Calculated properties

Formula & Functional & Remark & Result \\
\hline
Ru(0001) deposited on VN(110) & r2SCAN+rVV10 & - & work of separation 4.18 J/m²; work of adhesion (at most twice the metal's surface energy) 4.18 J/m²; contact angle 73.3 degrees; spacing 1.78 Å \\
ScGe(001)/BaAg$_{2}$(011) junction & r2SCAN+rVV10 & - & work of separation 1.08 J/m²; shortest distance across 2.54 Å; contact potential 1.31 eV \\
Ba$_{3}$As$_{2}$O$_{8}$(0001)/ZnGa$_{2}$O$_{4}$(111) junction & r2SCAN+rVV10 & - & work of separation 1.97 J/m²; shortest distance across 1.92 Å; interface dipole -2.10 eV \\
bilayer LuCl(OH)$_{2}$ & r2SCAN+rVV10 & - & work of separation 0.780 J/m²; shear stiffness 45.7 GPa/nm; gap between the layers' outermost nuclei 0.936 Å \\
R-3m PtCoO2(01-12) on F-43m ZnSe(110) & r2SCAN+rVV10 & this method failed a lab check: work of separation & work of separation 0.664 J/m² \\
Pt(111)/Nb$_{3}$Si(100) junction & r2SCAN+rVV10 & - & work of separation 5.64 J/m²; shortest distance across 2.30 Å; contact potential 1.44 eV \\
PdCoO$_{2}$(0001)/ZrN(100) junction, lattice match 2 & r2SCAN+rVV10 & - & work of separation 4.58 J/m²; shortest distance across 2.12 Å; contact potential 5.70 eV \\
F-43m ZnS(110) on Pa-3 RuTe2(110) & r2SCAN+rVV10 & - & work of separation 0.676 J/m²; shortest distance across 2.52 Å; interface dipole 0.518 eV \\
MgCN$_{2}$(01$\bar{1}$2)/CuBSe$_{2}$(103) junction & r2SCAN+rVV10 & - & work of separation 0.448 J/m²; shortest distance across 2.00 Å; interface dipole -0.938 eV \\
Fm-3m LaTe(100) on Fm-3m MgO(100) & r2SCAN+rVV10 & this method failed a lab check: work of separation & work of separation 0.464 J/m² \\
cubic ZnS(110)/AlGaN$_{2}$(100) [wurtzite (11-20)] junction & r2SCAN+rVV10 & - & work of separation 0.934 J/m²; shortest distance across 1.96 Å; interface dipole 0.388 eV \\
MgO(100)/Ba$_{2}$SnO$_{4}$(001) junction & r2SCAN+rVV10 & - & work of separation 0.759 J/m²; shortest distance across 2.16 Å; interface dipole 1.74 eV \\
RbBr(100)/SrGd$_{2}$O$_{4}$(001) junction & r2SCAN+rVV10 & - & work of separation 0.440 J/m²; shortest distance across 2.87 Å; interface dipole -0.506 eV \\
I4/mcm CuAl2(101) on Fd-3m Si(100) & r2SCAN+rVV10 & this method failed a lab check: work of separation & work of separation 1.87 J/m² \\
CrN(100)/Pb$_{2}$ZrTiO$_{6}$(110) [perovskite (100)] junction & r2SCAN+rVV10 & - & work of separation 2.86 J/m²; shortest distance across 2.06 Å; interface dipole 0.962 eV \\
cubic ZnS(110)/AlGa$_{3}$N$_{4}$(010) [wurtzite (11-20)] junction, lattice match 2 & r2SCAN+rVV10 & - & work of separation 0.695 J/m²; shortest distance across 1.98 Å; interface dipole 0.865 eV \\
Al(110)/YMg(110) junction, lattice match 2 & r2SCAN+rVV10 & - & work of separation 2.16 J/m²; shortest distance across 2.77 Å; contact potential 0.483 eV \\
Al(110)/orthorhombic CsPbBr$_{3}$(010) junction & r2SCAN+rVV10 & this method failed a lab check: work of separation & work of separation 0.501 J/m² \\
hexagonal MoS$_{2}$(0001)/PtS(112) junction & r2SCAN+rVV10 & - & work of separation 0.391 J/m²; shortest distance across 2.55 Å; interface dipole -0.509 eV \\
Pt(111) deposited on corundum-structured In$_{2}$O$_{3}$(0001) & r2SCAN+rVV10 & this method failed a lab check: a work of adhesion's change between two substrates & work of separation 1.30 J/m²; work of adhesion (at most twice the metal's surface energy) 1.30 J/m²; contact angle 112 degrees \\
monoclinic MoO$_{2}$(010)/WB$_{2}$(0001) junction & r2SCAN+rVV10 & - & work of separation 3.39 J/m²; shortest distance across 1.97 Å; contact potential 1.30 eV \\
P4/nmm BaHI(001) on P63/mmc BaNiO3(11-20) & r2SCAN+rVV10 & - & work of separation 0.679 J/m²; shortest distance across 2.78 Å; interface dipole 1.27 eV \\
WC(10$\bar{1}$0)/Fe$_{3}$Si(100) junction & r2SCAN+rVV10 & - & work of separation 5.78 J/m²; shortest distance across 2.03 Å; contact potential 1.35 eV \\
Ni(001) deposited on Nb$_{2}$O$_{5}$(110) & r2SCAN+rVV10 & this method failed a lab check: a work of adhesion's change between two substrates & work of separation 1.58 J/m²; work of adhesion (at most twice the metal's surface energy) 1.58 J/m²; contact angle 117 degrees \\
BaSnF6 (01-12) (R-3)/Lu2O3 (110) (Ia-3) & r2SCAN+rVV10 & - & work of separation 1.66 J/m²; shortest distance across 1.96 Å; interface dipole 1.09 eV \\
R-3m PdCoO2(01-12) on Fm-3m ScS(100) & r2SCAN+rVV10 & - & work of separation 2.16 J/m²; shortest distance across 1.96 Å; contact potential 2.25 eV \\
Fm-3m VN(100) on P-3m1 HfTe2(0001) & r2SCAN+rVV10 & - & work of separation 0.573 J/m²; shortest distance across 3.01 Å; contact potential -1.08 eV \\
LaScO$_{3}$(100)/LaRhO$_{3}$(001) junction & r2SCAN+rVV10 & - & work of separation 3.08 J/m²; shortest distance across 2.03 Å; interface dipole -0.101 eV \\
NaBr(100)/CuRhO$_{2}$(01$\bar{1}$2) junction & r2SCAN+rVV10 & - & work of separation 0.644 J/m²; shortest distance across 2.48 Å; interface dipole -1.14 eV \\
NaBr(100)/KDyS$_{2}$(0001) junction, lattice match 2 & r2SCAN+rVV10 & - & work of separation 0.317 J/m²; shortest distance across 2.82 Å; interface dipole 2.13 eV \\
Au(111)/CaSb$_{2}$O$_{6}$(11$\bar{2}$0) junction & r2SCAN+rVV10 & this method failed a lab check: work of separation & work of separation 1.14 J/m² \\
ScAl$_{3}$(100)/SrO(100) junction & r2SCAN+rVV10 & this method failed a lab check: work of separation & work of separation 0.870 J/m² \\